Simulation summary

Within PBE0-D3(BJ), gaseous [LuI3]2 is found to have a shortest Lu-I distance (centre to ligand) of 2.744 Å, a longest Lu-I distance (centre to ligand) of 2.938 Å, an intrinsic atomic orbital charge on the central Lu of 0.74 e, a Bader charge on the central Lu of 1.91 e and a distance between the two central atoms of 4.033 Å.